the reaction COH* → CO* + H* on Si-terminated C49-TiSi2(021) (axes a < c < b) | rev-vdW-DF2 | O-H distance in the transition state (breaking bond): 1.25 Å | magnitude of the transition state's imaginary frequency (rigid slab): 1216 cm-1 | net Bader charge on the adsorbate in the transition state: -1.32 e | zero-point correction to the forward barrier: -0.17 eV
H abstraction from HCOOH* by Me-amd* yielding HCOO* and HMe-amd* on the (10-11) surface of ruthenium, HMe-amd: N,N'-dimethylacetamidine, Me-amd: N,N'-dimethylacetamidinate | rev-vdW-DF2 | O-H distance in the transition state (breaking bond): 1.05 Å | N-H distance in the transition state (forming bond): 1.63 Å | magnitude of the transition state's imaginary frequency (rigid slab): 279 cm-1 | net Bader charge on the adsorbate in the transition state: -1.12 e | zero-point correction to the forward barrier: -0.06 eV
the reaction COOH* → CO2* + H* on Si-terminated NiSi2(111) | rev-vdW-DF2 | O-H distance in the transition state (breaking bond): 1.25 Å | magnitude of the transition state's imaginary frequency (rigid slab): 1297 cm-1 | net Bader charge on the adsorbate in the transition state: -0.92 e | zero-point correction to the forward barrier: -0.15 eV
the reaction OH* → H* + O* on Mo(321) | rev-vdW-DF2 | O-H distance in the transition state (breaking bond): 1.29 Å | magnitude of the transition state's imaginary frequency (rigid slab): 1395 cm-1 | net Bader charge on the adsorbate in the transition state: -0.95 e | zero-point correction to the forward barrier: -0.17 eV
the reaction W(OH)* → WO* + H* on W(110) | rev-vdW-DF2 | O-H distance in the transition state (breaking bond): 1.26 Å | magnitude of the transition state's imaginary frequency (rigid slab): 1480 cm-1 | net Bader charge on the adsorbate in the transition state: -0.46 e | zero-point correction to the forward barrier: -0.14 eV
*CH3CH(CH3)OH → *CH3CH(CH3)O + *H over Rh(111) | rev-vdW-DF2 | O-H distance in the transition state (breaking bond): 1.54 Å | magnitude of the transition state's imaginary frequency (rigid slab): 729 cm-1 | net Bader charge on the adsorbate in the transition state: -0.23 e | zero-point correction to the forward barrier: -0.25 eV
the reaction H2O* → OH* + H* on Pt(111) | rev-vdW-DF2 | O-H distance in the transition state (breaking bond): 1.67 Å | magnitude of the transition state's imaginary frequency (rigid slab): 410 cm-1 | net Bader charge on the adsorbate in the transition state: -0.16 e | zero-point correction to the forward barrier: -0.14 eV
MoO(OH)Br2* decomposition to MoO2Br2* + H* over Mo/N-terminated β-Mo2N(001) | rev-vdW-DF2 | O-H distance in the transition state (breaking bond): 1.31 Å | magnitude of the transition state's imaginary frequency (rigid slab): 1422 cm-1 | net Bader charge on the adsorbate in the transition state: -1.14 e | zero-point correction to the forward barrier: -0.14 eV
decomposition CHOH* → HCO* + H* over Ni-terminated δ-Ni2Si(100), indexed with b < a < c | rev-vdW-DF2 | O-H distance in the transition state (breaking bond): 1.44 Å | magnitude of the transition state's imaginary frequency (rigid slab): 779 cm-1 | net Bader charge on the adsorbate in the transition state: -0.14 e | zero-point correction to the forward barrier: -0.21 eV
reaction of adsorbed hfac with adsorbed HCOOH to give adsorbed Hhfac and adsorbed HCOO on Ir(211), Hhfac: hexafluoroacetylacetone (enol), hfac: hexafluoroacetylacetonate | rev-vdW-DF2 | O-H distance in the transition state (breaking bond): 1.63 Å | O-H distance in the transition state (forming bond): 1.01 Å | magnitude of the transition state's imaginary frequency (rigid slab): 46 cm-1 | net Bader charge on the adsorbate in the transition state: -0.96 e | zero-point correction to the forward barrier: 0.01 eV
surface reaction H2O* + Cl* → HCl* + OH* on the Al-terminated Al3Ti(110) surface | rev-vdW-DF2 | O-H distance in the transition state (breaking bond): 1.38 Å | H-Cl distance in the transition state (forming bond): 1.47 Å | magnitude of the transition state's imaginary frequency (rigid slab): 305 cm-1 | net Bader charge on the adsorbate in the transition state: -0.97 e | zero-point correction to the forward barrier: -0.12 eV
*CH2C(CH)OH → *CH2C(CH)O + *H over Ni(111) | rev-vdW-DF2 | O-H distance in the transition state (breaking bond): 1.39 Å | magnitude of the transition state's imaginary frequency (rigid slab): 1185 cm-1 | net Bader charge on the adsorbate in the transition state: -0.67 e | zero-point correction to the forward barrier: -0.19 eV
*COH → *CO + *H on t-MoSi2(112) (tetragonal phase, Si-terminated) | rev-vdW-DF2 | O-H distance in the transition state (breaking bond): 1.36 Å | magnitude of the transition state's imaginary frequency (rigid slab): 1457 cm-1 | net Bader charge on the adsorbate in the transition state: -1.49 e | zero-point correction to the forward barrier: -0.19 eV
the reaction CH2OH* → HCHO* + H* on Si-terminated IrSi(011) (axes b < a < c) | rev-vdW-DF2 | O-H distance in the transition state (breaking bond): 1.26 Å | magnitude of the transition state's imaginary frequency (rigid slab): 1292 cm-1 | net Bader charge on the adsorbate in the transition state: -0.53 e | zero-point correction to the forward barrier: -0.16 eV
the reaction CH3OH* → CH3O* + H* on Al-terminated RuAl(100) | rev-vdW-DF2 | O-H distance in the transition state (breaking bond): 1.25 Å | magnitude of the transition state's imaginary frequency (rigid slab): 1169 cm-1 | net Bader charge on the adsorbate in the transition state: -0.55 e | zero-point correction to the forward barrier: -0.18 eV
the reaction CH2OH* → HCHO* + H* on Si-terminated CoSi2(111) | rev-vdW-DF2 | O-H distance in the transition state (breaking bond): 1.31 Å | magnitude of the transition state's imaginary frequency (rigid slab): 1343 cm-1 | net Bader charge on the adsorbate in the transition state: -0.74 e | zero-point correction to the forward barrier: -0.19 eV
CH2OH(ads) → HCHO(ads) + H(ads) on Al-terminated Al3Ta(110) | rev-vdW-DF2 | O-H distance in the transition state (breaking bond): 1.33 Å | magnitude of the transition state's imaginary frequency (rigid slab): 1256 cm-1 | net Bader charge on the adsorbate in the transition state: -1.39 e | zero-point correction to the forward barrier: -0.17 eV
H2O(ads) → OH(ads) + H(ads) on Si-terminated TaSi2(10-12) | rev-vdW-DF2 (remark: the surface itself rearranges) | O-H distance in the transition state (breaking bond): 1.22 Å | magnitude of the transition state's imaginary frequency (rigid slab): 1115 cm-1 | net Bader charge on the adsorbate in the transition state: -0.35 e | zero-point correction to the forward barrier: -0.16 eV
reaction Hdmap* → dmap* + H* on Ni/Si-terminated NiSi(010) (axes b < a < c), Hdmap: 1-dimethylamino-2-propanol, dmap: 1-dimethylamino-2-propoxide | rev-vdW-DF2 | O-H distance in the transition state (breaking bond): 1.20 Å | magnitude of the transition state's imaginary frequency (rigid slab): 1074 cm-1 | net Bader charge on the adsorbate in the transition state: -0.41 e | zero-point correction to the forward barrier: -0.15 eV
CH3OH(ads) → CH3O(ads) + H(ads) on Si-terminated Mo3Si(110) | rev-vdW-DF2 | O-H distance in the transition state (breaking bond): 1.35 Å | magnitude of the transition state's imaginary frequency (rigid slab): 1313 cm-1 | net Bader charge on the adsorbate in the transition state: -0.56 e | zero-point correction to the forward barrier: -0.22 eV
elementary step OH* → H* + O* on the Ru/Si-terminated (110) surface of RuSi in the CsCl structure | rev-vdW-DF2 | O-H distance in the transition state (breaking bond): 1.36 Å | magnitude of the transition state's imaginary frequency (rigid slab): 1335 cm-1 | net Bader charge on the adsorbate in the transition state: -1.02 e | zero-point correction to the forward barrier: -0.15 eV
*CH3C(CH)OH → *CH3C(CH)O + *H over Cu(111) | rev-vdW-DF2 | O-H distance in the transition state (breaking bond): 1.50 Å | magnitude of the transition state's imaginary frequency (rigid slab): 1027 cm-1 | net Bader charge on the adsorbate in the transition state: -0.64 e | zero-point correction to the forward barrier: -0.20 eV
surface reaction CH3OH_ads → CH3O_ads + H_ads on CoSi(100), Co/Si termination | rev-vdW-DF2 | O-H distance in the transition state (breaking bond): 1.33 Å | magnitude of the transition state's imaginary frequency (rigid slab): 1105 cm-1 | net Bader charge on the adsorbate in the transition state: -0.44 e | zero-point correction to the forward barrier: -0.21 eV
the reaction CH3OH* → CH3O* + H* on N-terminated ε-TaN(10-11) | rev-vdW-DF2 | O-H distance in the transition state (breaking bond): 1.17 Å | magnitude of the transition state's imaginary frequency (rigid slab): 923 cm-1 | net Bader charge on the adsorbate in the transition state: -0.08 e | zero-point correction to the forward barrier: -0.14 eV
dissociation of adsorbed OH into adsorbed H and adsorbed O on Si-terminated RhSi(011) with the MnP structure (b < a < c setting) | rev-vdW-DF2 | O-H distance in the transition state (breaking bond): 1.62 Å | magnitude of the transition state's imaginary frequency (rigid slab): 694 cm-1 | net Bader charge on the adsorbate in the transition state: -1.18 e | zero-point correction to the forward barrier: -0.16 eV
the reaction CF2CCHC(CF2)OH* → CF2CCHC(CF2)O* + H* on Al-terminated θ-CuAl2(001) | rev-vdW-DF2 | O-H distance in the transition state (breaking bond): 1.26 Å | magnitude of the transition state's imaginary frequency (rigid slab): 1098 cm-1 | net Bader charge on the adsorbate in the transition state: -3.48 e | zero-point correction to the forward barrier: -0.18 eV
surface reaction COH_ads → CO_ads + H_ads on RhAl(110), Al/Rh termination | rev-vdW-DF2 | O-H distance in the transition state (breaking bond): 1.27 Å | magnitude of the transition state's imaginary frequency (rigid slab): 1632 cm-1 | net Bader charge on the adsorbate in the transition state: -0.32 e | zero-point correction to the forward barrier: -0.19 eV